First-principles data

formula & symmetry & system & method & remark & result \\
\hline
LaY$_3$O$_6$ & Cm, no. 8 & uniaxially strained by +1.6% along [001], zero transverse strain & PBEsol & - & E(ε) − E(0) 2.264 meV atom⁻¹; applied uniaxial stress (σ > 0 for tension) 3.478 GPa \\
Ba3Ag2 & R-3 & +2% uniaxial strain along [11-20] & MACE-MPA-0 (machine-learned potential) & - & E(ε) − E(0) 0.786 meV atom⁻¹; applied uniaxial stress (σ > 0 for tension) 0.301 GPa \\
ordered Ba$_2$ZnAs$_{0.5}$P$_{0.5}$Bi & Cm, no. 8 & +1.5% (001) biaxial strain & PBE & - & E(ε) − E(0) 2.193 meV atom⁻¹; avg. in-plane stress (+ = tension) 0.827 GPa \\
ordered Mg$_{0.25}$Zn$_{0.75}$O & P3m1, no. 156 & biaxially strained by +2.4% in the (11$\bar{2}$0) plane, cell otherwise fixed & PBEsol & - & E(ε) − E(0) 12.26 meV atom⁻¹; avg. in-plane stress (+ = tension) 6.631 GPa \\
zinc-blende AlP & F-43m & +0.75% shear strain between [110] and [001] & PBE0 & doubtful: it includes the strain energy of another functional's geometry & E(ε) − E(0) 0.248 meV atom⁻¹ \\
GaBNP & P$\bar{6}$m2, no. 187 & uniaxially strained by +2.4% along [11$\bar{2}$0] & revPBE+D3(BJ) & - & E(ε) − E(0) 9.376 meV atom⁻¹; applied uniaxial stress (σ > 0 for tension) 8.799 GPa \\
ordered Ge$_{0.5}$Si$_{0.5}$O$_2$ & C222$_1$, no. 20 & biaxially strained by +3% in the (001) plane, cell otherwise fixed & PBEsol+D3(BJ) & - & E(ε) − E(0) 2.676 meV atom⁻¹; avg. in-plane stress (+ = tension) 1.530 GPa \\
zinc-blende ZnS & F$\bar{4}$3m, no. 216 & uniaxially strained by +2% along [111], zero transverse strain & PET-MAD-S 1.6 (machine-learned potential) & - & E(ε) − E(0) 3.283 meV atom⁻¹; applied uniaxial stress (σ > 0 for tension) 2.663 GPa \\
Sb2Se2Te & - & sheet, +3% biaxial strain in its plane & MACE-MPA-0 (machine-learned potential) & - & E(ε) − E(0) 10.96 meV atom⁻¹; avg. in-plane σ$_{2D}$ (tension > 0) 1.840 N/m \\
ordered In$_{0.6}$Ga$_{0.4}$As & R3m, no. 160 & -0.8% (11$\bar{2}$0) biaxial strain & PET-OMat-S (machine-learned potential) & - & E(ε) − E(0) 1.159 meV atom⁻¹; avg. in-plane stress (+ = tension) -0.851 GPa \\
ordered Ga$_{0.5}$Al$_{0.5}$As$_{0.5}$Sb$_{0.5}$ & R3m, no. 160 & +1.6% (0001) biaxial strain & PBE+D4 & - & E(ε) − E(0) 5.106 meV atom⁻¹; avg. in-plane stress (+ = tension) 1.913 GPa \\
MnFe$_2$Pd$_3$Ni$_6$ & Pm, no. 6 & uniaxially strained by -0.75% along [001] & MACE-MPA-0 (machine-learned potential) & - & E(ε) − E(0) 0.421 meV atom⁻¹; applied uniaxial stress (σ > 0 for tension) -1.434 GPa \\
Sr$_2$TiSnO$_6$ & I4/m, no. 87 & -3% (100) biaxial strain & optB88-vdW & - & E(ε) − E(0) 24.75 meV atom⁻¹; avg. in-plane stress (+ = tension) -10.71 GPa \\
MoAg & P4/mmm, no. 123 & biaxially strained by +2.4% in the (001) plane, cell otherwise fixed & PBEsol & doubtful & E(ε) − E(0) 26.05 meV atom⁻¹ \\
ordered Ba$_{0.5}$Ca$_{0.5}$FCl & P4mm, no. 99 & uniaxially strained by +1.6% along [001], zero transverse strain & LDA & - & E(ε) − E(0) 0.928 meV atom⁻¹; applied uniaxial stress (σ > 0 for tension) 1.347 GPa \\
ZnSiN$_2$ & R$\bar{3}$m, no. 166 & shear strain of +1.8% between the [0001] and [11$\bar{2}$0] directions & LDA & - & E(ε) − E(0) 0.789 meV atom⁻¹; shearing stress 1.675 GPa \\